Calculated properties

[ωB97M-V/SMD//B3LYP-D4] aqueous cleavage of the Si-H bond of SiH2(NH2)-H (a cluster model of hydrogen-rich nitride or polysilazane) by HF, with 3 extra explicit water molecules and 1 M etchant, via an associative route (remark: this method missed its lab check): G(reactant complex) − G(separated reactants) at 25 °C = 10.6 kJ mol⁻¹, activation free energy from the separated reactants to the first transition state (Si–F bond formation) at 25 °C = 23.1 kJ mol⁻¹, ΔG for forming the first intermediate, an adduct, from the separate reactants at 25 °C = -47.8 kJ mol⁻¹, Gibbs free energy of TS2 (Si–O bond formation) relative to the separated reactants at 25 °C = 0.2 kJ mol⁻¹, Gibbs free energy change from the separated reactants to the second intermediate, an adduct, at 25 °C = -3.0 kJ mol⁻¹, Gibbs energy of the third transition state relative to the separated reactants (Si-H breaks and 3 H transfers, 25 °C) = 55.0 kJ/mol
[PBE0-D3(BJ)/SMD//B3LYP-D4] the aqueous oxidation of the Si-H bond of Si(OSiH3)2(SiH3)-H (a cluster model of silicon's native oxide) by ClO⁻, 3 further explicit waters, etchant at 1 mol/L, multistep oxidation (remark: this method missed its lab check): G(reactant complex) − G(separated reactants) at 25 °C = 39.7 kJ mol⁻¹, ΔG_IM relative to the sum of the isolated reactants (adduct intermediate, T = 25 °C) = 23.3 kJ mol⁻¹, ΔG‡_TS2 vs. infinitely separated reactants, H-O formation with Si-H and O-Cl scission, 25 °C = 57.0 kJ mol⁻¹, ΔG(separated reactants → product complex) at 25 °C = -402.8 kJ mol⁻¹
[LC-ωPBE-D3(BJ)/SMD//B3LYP-D4] cleavage of the Ta–O bond by aqueous HF₂⁻ in the TaO(OH)₂-OTaO(OH)₂ cluster model of Ta₂O₅, extra explicit waters: 3, etchant: 1 M, path: new group binds to the metal first (remark: this method missed its lab check; includes the metal's uptake of water; the metal may hold too few waters; forms with a further bridge, which can be much lower, were left out): G(reactant complex) − G(separated reactants) at 25 °C = -74.3 kJ mol⁻¹, ΔG_TS1 referenced to the separate reactants (Ta–F bond making and H transfer, T = 25 °C) = -48.3 kJ mol⁻¹, G(TS2) − G(separated reactants) for H transfer at 25 °C = -97.7 kJ mol⁻¹, G_rel of intermediate 2 after coordination of a new non-water ligand to the metal and before bond cleavage (25 °C, reference: separated reactants) = -118.4 kJ mol⁻¹, free energy of the Ta–F bond-forming transition state TS3 relative to the isolated reactants at 25 °C = -91.9 kJ mol⁻¹
[LC-ωPBE-D3(BJ)/SMD//B3LYP-D4] the aqueous cleavage of the Al-As bond of Al(OH)2(H2O)-AsH2 (a cluster model of AlAs) by HCl, 3 further explicit waters, etchant at 1 mol/L, its parts already together, direct path with no adduct (remark: this method missed its lab check; includes the metal's uptake of water; the metal may hold too few waters): G(reactant complex) − G(separated reactants) at 25 °C = -25.1 kJ mol⁻¹, relative Gibbs free energy of transition state 1 (H transfer, 25 °C, separated reactants = 0) = 10.8 kJ mol⁻¹, free-energy change at 25 °C from the separated reactants to the intermediate with the bond unbroken and no new group besides water on the metal = -65.2 kJ mol⁻¹, ΔG‡_TS2 vs. infinitely separated reactants, Al-Cl formation with Al-As scission, 25 °C = -36.7 kJ mol⁻¹, ΔG(separated reactants → product complex) at 25 °C = -97.3 kJ mol⁻¹
[ωB97M-V/C-PCM//B3LYP-D4] the aqueous cleavage of the Si-N bond of Si(CH3)2(NH2)-NHSiH3 (a cluster model of SiCN) by HF with HCl, 3 further explicit waters, etchant at 1 mol/L, its parts already together, associative path (remark: this method missed its lab check): G(reactant complex) − G(separated reactants) at 25 °C = -50.6 kJ mol⁻¹, Gibbs energy change at 25 °C on going from the separated reactants to transition state 1 (Si-F formation accompanied by 3 H transfers) = -13.0 kJ mol⁻¹, ΔG for forming the first intermediate, an adduct, from the separate reactants at 25 °C = -39.7 kJ mol⁻¹, Gibbs free energy change from the separated reactants to the second intermediate, an adduct, at 25 °C = -76.3 kJ mol⁻¹, ΔG(separated reactants → product complex) at 25 °C = -103.7 kJ mol⁻¹
[ωB97M-V/C-PCM//B3LYP-D4] splitting of the silicon model compound Si(SiH₃)F₂-SiH₃ at the Si-Si bond by the HF₂⁻ anion in water, etchant 1 mol dm⁻³, 1 additional explicit solvent water, associative mechanism (remark: this method missed its lab check; with so few waters the separated reactants lie too high, so the etchant seems too reactive): G(reactant complex) − G(separated reactants) at 25 °C = 23.7 kJ mol⁻¹, ΔG for forming the first intermediate, an adduct, from the separate reactants at 25 °C = -4.7 kJ mol⁻¹, free energy of the Si–Si cleavage transition state TS2 at 25 °C relative to the reactants at infinite separation = 49.6 kJ mol⁻¹, ΔG(IM2) relative to isolated reactants (bond cleaved, new group on central atom, T = 25 °C) = 45.6 kJ mol⁻¹, ΔG(separated reactants → product complex) at 25 °C = -145.4 kJ mol⁻¹
[r2SCAN-D4/SMD//B3LYP-D4] aqueous-phase scission of the niobium–oxygen bond in NbO(OH)₂-ONbO(OH)₂ (a molecular model for Nb₂O₅) by H₃PO₄, extra explicit waters: 3, etchant: 1 M, path: new group binds to the metal first (remark: this method missed its lab check; includes the metal's uptake of water; the metal may hold too few waters; forms with a further bridge, which can be much lower, were left out): G(reactant complex) − G(separated reactants) at 25 °C = -29.9 kJ mol⁻¹, activation free energy from the separated reactants to the first transition state (Nb–O bond formation) at 25 °C = -15.7 kJ mol⁻¹, free energy at 25 °C of the intermediate with the bond unbroken and a new non-aqua ligand on the metal centre, relative to the isolated reactants = -60.3 kJ mol⁻¹, Gibbs free energy of TS2 (Nb–O bond cleavage) relative to the separated reactants at 25 °C = -27.3 kJ mol⁻¹, ΔG(separated reactants → product complex) at 25 °C = -37.9 kJ mol⁻¹
[PBE0-D3(BJ)/SMD//B3LYP-D4] Si–N bond-breaking reaction in the etching of SiCN by aqueous OH⁻ with N(CH₃)₄⁺, modeled by the Si(CH₃)(OH)₂-NHSiH₃ cluster, microsolvated by 3 additional H2O, c(preassociated etchant) = 1 mol/L, associative path (remark: this method missed its lab check): G(reactant complex) − G(separated reactants) at 25 °C = -10.9 kJ mol⁻¹, ΔG_TS1 referenced to the separate reactants (Si–O bond making and H transfer, T = 25 °C) = 51.8 kJ mol⁻¹, ΔG_IM relative to the sum of the isolated reactants (adduct intermediate, T = 25 °C) = 26.6 kJ mol⁻¹, ΔG(separated reactants → TS2) for Si–N bond cleavage with transfer of hydrogen at 25 °C = 62.3 kJ mol⁻¹, ΔG(separated reactants → product complex) at 25 °C = -43.0 kJ mol⁻¹
[ωB97M-V/SMD//B3LYP-D4] the aqueous cleavage of the Ge-Si bond of GeH(SiH3)2-SiH3 (a cluster model of SiGe) by HF2⁻ with NH4⁺, 3 further explicit waters, etchant at 1 mol/L, its parts already together, direct path with no adduct (remark: this method missed its lab check): G(reactant complex) − G(separated reactants) at 25 °C = 25.9 kJ mol⁻¹, Gibbs free energy of the transition state (Ge–F formation, Ge–Si cleavage and H transfer) relative to the separated reactants at 25 °C = 175.0 kJ mol⁻¹, ΔG(separated reactants → product complex) at 25 °C = 21.5 kJ mol⁻¹
[ωB97M-V/SMD//B3LYP-D4] the aqueous cleavage of the Si-N bond of Si(OSiH3)(NH2)2-NHSiH3 (a cluster model of silicon oxynitride) by H2F3⁻, 3 further explicit waters, etchant at 1 mol/L, associative path (remark: this method missed its lab check): G(reactant complex) − G(separated reactants) at 25 °C = 15.0 kJ mol⁻¹, activation free energy from the separated reactants to the first transition state (Si–F bond formation) at 25 °C = 27.5 kJ mol⁻¹, ΔG for forming the first intermediate, an adduct, from the separate reactants at 25 °C = -36.4 kJ mol⁻¹, G(TS2) − G(separated reactants) for H transfer at 25 °C = -20.9 kJ mol⁻¹, Gibbs free energy change from the separated reactants to the second intermediate, an adduct, at 25 °C = -48.4 kJ mol⁻¹, free energy of the Si–F bond-forming transition state TS3 relative to the isolated reactants at 25 °C = -13.0 kJ mol⁻¹
[r2SCAN-D4/SMD//B3LYP-D4] B–N bond cleavage in B(NH₂)(OH)–NHB(NH₂)₂ (cluster model of BN) by aqueous H₃PO₄, with 3 extra explicit water molecules and 1 M etchant, via an associative route (remark: this method missed its lab check): G(reactant complex) − G(separated reactants) at 25 °C = -7.2 kJ mol⁻¹, ΔG_TS1 referenced to the separate reactants (B–O bond making and H transfer, T = 25 °C) = 14.2 kJ mol⁻¹, ΔG for forming the first intermediate, an adduct, from the separate reactants at 25 °C = -31.4 kJ mol⁻¹, relative Gibbs energy of TS2 (2 H transfers, 25 °C, separated reactants = 0) = -18.7 kJ mol⁻¹, Gibbs free energy change from the separated reactants to the second intermediate, an adduct, at 25 °C = -46.0 kJ mol⁻¹, ΔG(TS3, B–N cleavage) vs. separated reactants at 25 °C = -4.2 kJ mol⁻¹
[r2SCAN-D4/SMD//B3LYP-D4] aqueous cleavage of the Si-O bond of Si(OH)3-OB(OH)3⁻ (a cluster model of borosilicate glass) by F⁻ with NH4⁺, microsolvated by 3 additional H2O, c(preassociated etchant) = 1 mol/L, associative path (remark: this method missed its lab check): G(reactant complex) − G(separated reactants) at 25 °C = -6.8 kJ mol⁻¹, activation free energy from the separated reactants to the first transition state (Si–F bond formation) at 25 °C = 38.7 kJ mol⁻¹, ΔG for forming the first intermediate, an adduct, from the separate reactants at 25 °C = 30.0 kJ mol⁻¹, Gibbs free energy change from the separated reactants to the second intermediate, an adduct, at 25 °C = 32.1 kJ mol⁻¹, ΔG(TS3, Si–O cleavage) vs. separated reactants at 25 °C = 39.7 kJ mol⁻¹, ΔG(separated reactants → product complex) at 25 °C = 18.4 kJ mol⁻¹
[LC-ωPBE-D3(BJ)/SMD//B3LYP-D4] Ge–Ge bond rupture on OH⁻ attack in aqueous medium (germanium represented by the cluster Ge(GeH₃)(OH)₂–GeH₃), no additional explicit H2O molecules, 1 mol/L etchant, associative route (remark: this method missed its lab check; with so few waters the separated reactants lie too high, so the etchant seems too reactive): G(reactant complex) − G(separated reactants) at 25 °C = -21.8 kJ mol⁻¹, ΔG_TS1 referenced to the separate reactants (Ge–O bond making and H transfer, T = 25 °C) = 12.5 kJ mol⁻¹, ΔG for forming the first intermediate, an adduct, from the separate reactants at 25 °C = -8.0 kJ mol⁻¹, free energy of the Ge–Ge cleavage transition state TS2 at 25 °C relative to the reactants at infinite separation = 15.6 kJ mol⁻¹, ΔG(IM2) relative to isolated reactants (bond cleaved, new group on central atom, T = 25 °C) = 6.6 kJ mol⁻¹, free energy of the third activated complex (H transfer) relative to the sum of the individual reactant free energies at 25 °C = 33.2 kJ mol⁻¹
[r2SCAN-D4/SMD//B3LYP-D4] the aqueous cleavage of the Si-N bond of Si(NH2)2(OH)-NH2 (a cluster model of silicon nitride) by HF2⁻ with NH4⁺, 3 further explicit waters, etchant at 1 mol/L, its parts already together, associative path (remark: this method missed its lab check): G(reactant complex) − G(separated reactants) at 25 °C = -15.1 kJ mol⁻¹, activation free energy from the separated reactants to the first transition state (Si–F bond formation) at 25 °C = 9.0 kJ mol⁻¹, ΔG_IM relative to the sum of the isolated reactants (adduct intermediate, T = 25 °C) = -46.0 kJ mol⁻¹, Gibbs free energy of TS2 (Si–N bond cleavage) relative to the separated reactants at 25 °C = -24.3 kJ mol⁻¹, ΔG(separated reactants → product complex) at 25 °C = -111.2 kJ mol⁻¹
[LC-ωPBE-D3(BJ)/SMD//B3LYP-D4] Si–O bond-breaking reaction in the etching of SiO₂ by aqueous OH⁻ with N(CH₃)₄⁺, modeled by the Si(OSiH₃)(OH)F-OSiH₃ cluster, microsolvated by 3 additional H2O, c(preassociated etchant) = 1 mol/L, associative path (remark: this method missed its lab check): G(reactant complex) − G(separated reactants) at 25 °C = -34.2 kJ mol⁻¹, Gibbs energy change at 25 °C on going from the separated reactants to transition state 1 (Si-O formation accompanied by 2 H transfers) = 28.4 kJ mol⁻¹, ΔG_IM relative to the sum of the isolated reactants (adduct intermediate, T = 25 °C) = -27.5 kJ mol⁻¹, Gibbs free energy of TS2 (Si–O bond cleavage) relative to the separated reactants at 25 °C = 6.3 kJ mol⁻¹, ΔG(separated reactants → product complex) at 25 °C = -30.3 kJ mol⁻¹
[PBE0-D3(BJ)/SMD//B3LYP-D4] aqueous cleavage of the Si-O bond of Si-OH at a corner of the cube Si8O12, whose other corners bear H (a cluster model of SiO2) by water (helped by H3PO4), with 3 extra explicit water molecules and 1 M etchant, via an associative route (remark: this method missed its lab check): G(reactant complex) − G(separated reactants) at 25 °C = 8.7 kJ mol⁻¹, Gibbs energy change at 25 °C on going from the separated reactants to transition state 1 (Si-O formation accompanied by 2 H transfers) = 79.3 kJ mol⁻¹, Gibbs free energy of TS2 (Si–O bond cleavage) relative to the separated reactants at 25 °C = 70.3 kJ mol⁻¹, ΔG(separated reactants → product complex) at 25 °C = 13.6 kJ mol⁻¹
[PBE0-D3(BJ)/SMD//B3LYP-D4] the aqueous cleavage of the Si-Si bond of SiF3-SiH3 (a cluster model of silicon) by NH2O⁻, 3 further explicit waters, etchant at 1 mol/L, associative path (remark: this method missed its lab check): G(reactant complex) − G(separated reactants) at 25 °C = 40.9 kJ mol⁻¹, ΔG for forming the first intermediate, an adduct, from the separate reactants at 25 °C = -37.0 kJ mol⁻¹, G(TS2) − G(separated reactants) for the Si–O bond-forming and H-transfer step at 25 °C = -13.1 kJ mol⁻¹, Gibbs free energy change from the separated reactants to the second intermediate, an adduct, at 25 °C = -56.3 kJ mol⁻¹, ΔG(TS3, Si–N cleavage) vs. separated reactants at 25 °C = -35.7 kJ mol⁻¹, Gibbs free energy of the third intermediate (adduct) relative to the separated reactants at 25 °C = -74.4 kJ mol⁻¹